Simulation summary

| Compound | Symmetry | Case | Functional | Remark | Result |
|---|---|---|---|---|---|
| supported Ag cluster of 2 atoms on α-SiO2(101) (cristobalite) with 4.9 single SiOH/nm² | - | lowest in energy among the heaped or upright isomers | r²SCAN+rVV10 | - | closest Ag···Ag contact within the cluster 2.53 Å; min. distance to a surface oxygen atom 2.30 Å; qB(cluster) 0.08 e; total Hirshfeld spin moment of the cluster 0.0 μ_B; cluster–support adhesion energy, E_adh (gas-phase cluster fixed in the adsorbed geometry as reference, positive for binding) 0.95 eV |
| low-density amorphous InGaZnO4 (mass density 4.75 g/cm³) containing an H_i defect | - | 168-atom cell, configuration 7 | HSE06 (relaxed in HSE06) + transition-state theory with r²SCAN prefactors | a learned potential made the glass; the activation energy is too high, to judge by measurements | effective activation energy of defect diffusion, charge state +1, 100 to 400 °C 1.60 eV; log10 of the Arrhenius prefactor of the diffusivity in cm²/s for charge +1 between 100 and 400 °C -0.8 |
| dissociation of adsorbed SiI2(CH3)2 into adsorbed SiI(CH3)2 and I on Mo(110) | - | - | harmonic transition-state theory on optB88-vdW//rev-vdW-DF2 | the same calculation in rev-vdW-DF2 missed its lab check on barriers; it probably has a faster way to split; further bonds break past the saddle | log10(k1/s⁻¹), forward step, T = 200 °C 12.3; log10(k1/s⁻¹), forward step, T = 300 °C 12.3; log10(k1/s⁻¹), forward step, T = 400 °C 12.4; common logarithm of the rate constant of the back reaction in s⁻¹ per site, at 300 °C and unit coverages 7.6; log10 γ at 300 °C, γ = reaction probability per gas-surface collision 0.0 |
| Σ59 (7-13)[11-2] symmetric tilt grain boundary in rock-salt TaC | - | - | r²SCAN + Landauer transport | this method missed its lab check on pure metals' clean boundaries; may not be converged | resistance-area product 1.37 fΩ m²; average probability of electron reflection 59.0 %; ballistic Landauer conductance per unit area 0.4306 ×10¹⁵ S/m² |
| C54-titanium disilicide | - | Al_Ti | RPBE | not checked against measurements | lowest eigenvalue of the elastic dipole tensor (positive for lattice expansion) -1.1 eV; median of the three elastic dipole tensor eigenvalues (positive when the crystal tends to expand) 1.7 eV; elastic dipole tensor, max. principal value (> 0 for expansion) 4.0 eV |
| amorphous mixed oxide of indium, gallium and zinc in the atomic proportions 1:1:4 | - | O atom (bonded to 1 In and 2 Ga; 2.61 Å from the defect) at interstitial H (charge -1; as H on metal; nearest metals Ga at 1.5 Å, In at 2.3 Å, Zn at 2.5 Å, Zn at 2.5 Å and Zn at 3.1 Å) | r²SCAN | not checked against measurements; a learned potential made the glass; usually not the lowest form at this charge; includes a lasting rearrangement of the glass; without the cell's charged background, about 0.2 eV higher per unit of positive charge; with the core hole its sign may differ | initial-state ΔBE(O 1s) vs. the O mean in the defect-free film 0.32 eV; initial-state O 1s core-level binding energy shift relative to the same atom in the defect-free structure 0.06 eV |
| NiSi(010) (clean surface, Pnma indexing, b = shortest axis) | - | S atom (bonded to 2 Si and Ni of the surface) of adsorbed atomic S, coverage 0.89 × 10¹⁴ cm⁻² | r²SCAN ΔSCF on r²SCAN+rVV10 geometries | its lab check passed, but had no case like this; the thin slab distorts; the surface is metastable, as it has a lower form; a bond of the surface opens | S 2p3/2 XPS peak position on a Fermi-referenced binding-energy scale calibrated with one measured line 161.76 eV |
| diamond cubic elemental silicon | No. 227 | Sb_Si, net charge +1 e | HSE06 (partly with r²SCAN force constants) + T-matrix | not checked against measurements | ν_res for phonon scattering 2.7 THz |
| amorphous mixed oxide of indium, gallium and zinc in the atomic proportions 4:2:3 | - | O atom (bonded to 1 In, 1 Ga and 2 Zn; 3.82 Å from the defect) at interstitial H (charge +1; as a hydroxyl; nearest metals Zn at 2.4 Å, Zn at 2.5 Å, Zn at 2.6 Å, In at 2.8 Å and In at 3.6 Å) | r²SCAN | such values missed their lab check; a learned potential made the glass; includes a lasting rearrangement of the glass | oxygen-17 quadrupolar coupling C_Q -1.32 MHz; electric-field-gradient (EFG) asymmetry η 0.87 |
| IrI3 adsorbate on Ir(111) | - | - | detailed balance with unit sticking on r²SCAN+rVV10//rev-vdW-DF2 | the same calculation in rev-vdW-DF2 missed its lab check on binding energies | base-10 logarithm of the desorption rate constant in s⁻¹ at 200 °C -51.1; base-10 logarithm of the desorption rate constant in s⁻¹ at 300 °C -39.0; base-10 logarithm of the desorption rate constant in s⁻¹ at 400 °C -30.4 |
| amorphous In-Zn mixed oxide with a molar In-to-Zn ratio of 2:1 | - | O atom (bonded to 4 In at 2.06 to 2.23 Å), quenched sample no. 1, free of defects | r²SCAN with semicore states | such values missed their lab check; a learned potential made the glass | oxygen-17 quadrupolar coupling C_Q -2.30 MHz |
| gallium monoarsenide | No. 216 | Ni interstitial at the As-core 90° Shockley partial dislocation, Burgers vector 1/6⟨112⟩, line along ⟨110⟩, glide plane (111), core structure: glide set, with the double-period reconstruction, one defect per 16.0 Å of line | r²SCAN | not checked against measurements; includes the potential of a charged line, which depends on the cell | -1/-3 charge-state transition energy at the dislocation core, referenced to the bulk valence band edge 0.56 eV |
| V_O defect in the interface region of a-Al2O3 on a-SiO2 | - | d = 1.2 Å from interface 2 into a-Al2O3, local coordination 2 × Al | HSE06 | one site in one model | net spin magnetic moment in charge state +1 1 μ_B; minimum Al–Al distance across the vacancy (q = +1) 3.13 Å; largest Hirshfeld atomic magnetic moment, on Al, in charge state +1 0.36 μ_B |
| ordered Hf0.5Zr0.5O2 | No. 7 | nearest-neighbor N_O–W_Hf pair, polar orthorhombic phase, Hf and Zr in alternate (001) planes, charge +1, on the O site with 2 Hf at 2.04 to 2.13 Å and 1 Zr at 2.17 Å, atom: W with 1 N at 1.76 Å and 6 O at 1.99 to 2.36 Å, part of the defect | HSE06 ΔSCF on r²SCAN geometries | such values missed their lab check, which had only other elements | ΔEB(W 4f) relative to W_Hf (q = +2) -1.46 eV |
| amorphous In-Zn mixed oxide with a molar In-to-Zn ratio of 1:2 | - | O atom (neighbours Zn at 2.09 Å (which has 4 O), In at 2.10 Å (5 O), In at 2.12 Å (6 O), Zn at 2.16 Å (4 O); 2.45 Å from the defect) at an O vacancy holding one H (charge -1; as H on metal; the missing O was bonded to 1 In and 2 Zn; nearest metals Zn at 1.8 Å, Zn at 2.0 Å, In at 2.2 Å, In at 3.2 Å and Zn at 3.3 Å) | HSE06 on r²SCAN geometries | such values missed their lab check; a learned potential made the glass; it may ionize in a larger cell; metals trap two of the electrons, and in HSE06 such forms are almost never as stable as charge +1; the sign means little, as η is near 1 | oxygen-17 quadrupolar coupling C_Q -1.60 MHz; electric-field-gradient (EFG) asymmetry η 0.94 |
| the gas-phase ligand exchange IrF6 + SiH2Cl2 → IrClF5 + SiH2ClF | - | - | PBE0-D3(BJ)//ωB97X-D3(BJ) | not checked against measurements; strong spin-orbit coupling is left out | heat of reaction ΔH at 298 K -77.1 kJ mol⁻¹ |